Simulation summary

1. hexagonal YH3O3 (space group P63/m, #176), (10-10) facet, 10.8 Å film: DFT (PBEsol) surface energy γ 0.34 J/m²
2. Au3Ag7 (space group C2/m), (110) surface, 7.8 Å film: DFT-LDA (remark: doubtful: it includes the strain energy of another functional's geometry) surface energy γ 1.61 J/m²
3. Ti3VC2P2 (space group P3m1, #156), (11-20) facet, 7.8 Å film: HSE06 hybrid DFT (remark: doubtful: it includes the strain energy of another functional's geometry) surface energy γ 2.51 J/m²
4. Ag4Al3 (space group I4/mmm, #139), (001) facet, 13.9 Å film: DFT (PBEsol) surface energy γ 1.37 J/m²
5. Au4CuGa2 (space group Pbam), (010) surface, 12.0 Å film: r2SCAN meta-GGA surface energy γ 0.99 J/m²
6. TiRhCoSn (space group F-43m, #216), (110) facet, 8.7 Å film: DFT (PBEsol) (remark: not the ground state) surface energy γ 1.55 J/m²
7. Rh5Pt (space group P4/mmm, #123), (110) facet, 5.7 Å film: vdW-DF-cx (remark: doubtful: it includes the strain energy of another functional's geometry) surface energy γ 2.91 J/m²
8. LuHOSe (space group P21/m, #11), (100) facet, 10.1 Å film: DFT (PBEsol) surface energy γ 0.52 J/m²